Computed values

Q: What does LDA (CP2K, unrelaxed, minimal basis) give for a 2-fold supercell of the (10$\bar{1}$1) ruthenium grain boundary with carbon occupying interstice 1?
A: The specific resistance γ$_{R}$ is 0.3765 fΩ m².

Task: estimate the BEEF-vdW (Quantum ESPRESSO, free layers: 2, layers: 4) result for O$_{2}$/Rh(111) (clean surface).
Answer: O$_{2}$ dissociation energy barrier ΔE‡ 0.00 eV, dissociative adsorption energy of O$_{2}$ -3.68 eV and WF before O$_{2}$ adsorption 5.37 eV

Q: What does PET-MAD (a learned potential) give for a Σ13(510) grain boundary in Mo with O in hole 1 and O for its roomy atom?
A: The average segregation energy per defect is -2.14 eV and the grain boundary expansion is 1.31 Å.

Task: estimate the r²SCAN result for a substitutional selenium impurity at the amorphous-Ti$_{0.50}$Si$_{0.50}$-on-Si contact (sample 23, atomic plane 2, Si site 4, first shell of 2 Ti and 3 Si).
Answer: added volume ΔV from the dopant 8.26 Å3, energy left over after taking out the dopant atom 0.00079 eV and residual volume change after dopant removal (absolute value) 0.24 Å3